Computed values

Within r²SCAN, the Sc5O6 (001) surface (C2/m) is found to have a work function of 3.25 eV.

ThHf2N3 (P-3m1) was studied in r²SCAN, where its formation energy equals -1.84 eV/atom.